Crystal	Space group	Functional	Result
LaIn₂	P6/mmm, no. 191	r²SCAN	formation energy -0.65 eV/atom
BaLa2VO5	Immm	r2SCAN+U	mean Bader basin volume (Ba) 24.9 Å³; mean Bader basin volume (La) 18.6 Å³; mean Bader basin volume (V) 9.2 Å³; mean Bader basin volume (O) 13.9 Å³
La₂Ni₄In₅	Fmmm, no. 69	r²SCAN	plasma frequency 3.32 eV; rms Fermi velocity 3.73 ×10⁵ m/s; resistivity times mean free path 17.8 ×10⁻¹⁶ Ω m²; lowest plasma frequency 3.13 eV; highest plasma frequency 3.57 eV; resistivity times mean free path along best axis 16.0 ×10⁻¹⁶ Ω m²
PdAu₄Sn	C2/m, no. 12	r²SCAN	mean Bader basin volume (Pd) 16.4 Å³; mean Bader basin volume (Au) 18.6 Å³; mean Bader basin volume (Sn) 16.5 Å³
Y₃ONS₂	C2/m, no. 12	r²SCAN	gap slope with pressure -29.4 meV/GPa; computed gap slope with log volume 2.59 eV; computed least direct gap slope with log volume 2.98 eV; hydrostatic bulk modulus 87.9 GPa
Ba₁₂Sr₃Mg	P4/mmm, no. 123	r²SCAN	formation energy 0.02 eV/atom
C₁₁H₉Cl₂N₃O₄	P-1, no. 2	r2SCAN+rVV10	energy above hull 314 meV/atom; cohesive energy 4.92 eV/atom; density 1.72 g/cm³
Cs₂ScV₃F₁₂	R-3m, no. 166	HSE06	computed gap of one spin 9.12 eV
HfV₂B₄	Immm, no. 71	r²SCAN	states at Fermi level with spin-orbit coupling 0.18 per eV per atom; cohesive energy with spin-orbit coupling 6.61 eV/atom
Li₄Fe₂O₅	Cmmm, no. 65	r2SCAN+U shifted to the HSE06 gap	refractive index at long wavelengths 2.04; electronic permittivity 4.16; refractive index at 589 nm 2.13; birefringence at long wavelengths 0.089; birefringence at 589 nm 0.112; Abbe number 16
LiDyO₂	P2₁/c, no. 14	r²SCAN	mean electron effective mass 0.47 m_e
NbRuZn4	F-43m	r²SCAN	shear modulus 82.0 GPa; Young's modulus 212 GPa; Poisson ratio 0.29; density 9.15 g/cm³; hydrostatic bulk modulus 170 GPa; universal anisotropy index 0.09
LaCoZn2Ga	P4/mmm	r²SCAN	formation energy -0.30 eV/atom
Mg₅Ag₃	I4/mmm, no. 139	r²SCAN	permittivity at 633 nm (ε1) -28; permittivity at 633 nm (ε2) 27
RuBrF₃	Cmmm, no. 65	r2SCAN+rVV10	volume 16.5 Å³/atom
Cu₂AlF₆	Pnnm, no. 58	r2SCAN+U	energy above hull 93 meV/atom; density 4.07 g/cm³